DFT results

| formula | system | theory | remark | result |
|---|---|---|---|---|
| Si(100)-(2×1) with every dimer capped by one OH and one H, the OH groups aligned on one side of the row | O atom (in a molecule with no bond to the surface; bonded to C; accepting an H bond from O) of intact adsorbed acetic acid, coverage 0.85 × 10¹⁴ cm⁻² | HSE06 ΔSCF on r2SCAN+rVV10 geometries | at best metastable, as a reacted form is lower | oxygen 1s ionisation energy referred to the adsorbate-free surface's vacuum level after calibration against a single measured line 536.63 eV |
| OH-terminated α-cristobalite SiO2(101) bearing 4.9 single Si–OH groups per square nanometer | surface O atom (bonded to H and Si, and to Hf of the adsorbate; 0.2 Å below the adsorbate-free surface's top heavy atom) beside the adsorbed product of the step In-O-H* + HfCl4 → In-O-HfCl3* + HCl (earlier: InMe3 binds at O-H and loses Me as CH4, then H2O replaces the grafted group's Me with OH, releasing CH4 (twice)), coverage 0.61 × 10¹⁴ cm⁻² | HSE06 ΔSCF on r2SCAN+rVV10 geometries | its lab check passed, but had no case like this; the product may have lower forms | oxygen 1s ionisation energy referred to the adsorbate-free surface's vacuum level after calibration against a single measured line 539.62 eV; O 1s chemical shift referenced to the substrate's own O 1s line 1.67 eV |
| bare α-Al2O3(0001) | O atom (bonded to C, and to Al of the surface; accepting an H bond from O) of intact adsorbed acetylacetone (enol), coverage 0.73 per nm² | PBEsol ΔSCF on r2SCAN+rVV10 geometries | at best metastable, as a reacted form is lower; less sure, as electrons probably drifted into a level that the hole pulls down | oxygen 1s ionisation energy referred to the adsorbate-free surface's vacuum level after calibration against a single measured line 538.01 eV; O 1s chemical shift referenced to the substrate's own O 1s line 2.54 eV |
| HfO2(-111) (monoclinic, clean surface) | O atom (bonded to C, and to Hf of the surface) of intact adsorbed acetic acid, coverage 0.76 × 10¹⁴ cm⁻² | PBEsol ΔSCF on r2SCAN+rVV10 geometries | its lab check passed, but had no case like this; at best metastable, as a reacted form is lower | oxygen 1s ionisation energy referred to the adsorbate-free surface's vacuum level after calibration against a single measured line 536.37 eV; O 1s chemical shift referenced to the substrate's own O 1s line 0.72 eV |